Na2OsCl6 (R-3) / optPBE-vdW / magnetic moment per atom 0.22 Bohr magnetons per atom
CoFeBi2O8 (Cmmm), under biaxial strain of +2.25% in the (100) plane, other dimensions fixed / PBEsol / magnetic moment per atom 0.38 Bohr magnetons per atom
MnPtCo3Ni3 (Amm2) / r2SCAN / magnetic moment per atom 1.46 Bohr magnetons per atom
Pd7Ni (Fm-3m), magnetic ordering: ferromagnetic / mBEEF (remark: doubtful) / magnetic moment per atom 0.46 Bohr magnetons per atom
TaMoCo3Al3 (Pmm2) / AM05 / magnetic moment per atom 0.15 Bohr magnetons per atom
alpha-oxygen (O), uniaxially strained by -1% along [010] / HSE06+D3 (remark: doubtful: a reported test of magnetic order or of stability may not show what is said of it) / magnetic moment per atom 1.00 Bohr magnetons per atom
CrPt6Cu (Fm-3m), under 4 GPa / MGGAC / magnetic moment per atom 0.42 Bohr magnetons per atom
FeNiPt6 (I4/mmm) / PBEsol+SOC / magnetic moment per atom 0.67 Bohr magnetons per atom
cerium gallate (R-3c) / r2SCAN / magnetic moment per atom 0.20 Bohr magnetons per atom
Mg3VO4 (Cmmm) / TASK / magnetic moment per atom 0.00 Bohr magnetons per atom
Np2Rh2In (P4/mbm) / r2SCAN / magnetic moment per atom 1.42 Bohr magnetons per atom
MnFe3N4 (P-43m) / AM05 / magnetic moment per atom 0.04 Bohr magnetons per atom
Fe5RhPt2 (I4/mmm), under biaxial strain of +2% in the (001) plane, other dimensions fixed / r2SCAN / magnetic moment per atom 2.10 Bohr magnetons per atom
CoCu5Pd3 (Imm2), under 5 GPa / PBEsol / magnetic moment per atom 0.23 Bohr magnetons per atom
CoPtNi (P3m1) / r2SCAN / magnetic moment per atom 0.97 Bohr magnetons per atom
Mn3STe2 (P3m1) / HSE06 / magnetic moment per atom 2.50 Bohr magnetons per atom